Calculated properties

formula, space group, system, method, result
BaZn₂Al₅, Immm, "(100) facet, 4.2 Å thick film", GAM, E_vac − EF 3.7 eV
V₄TiNbGa₄, P4/m, -, optB86b-vdW, calculated energy band gap 0.0 eV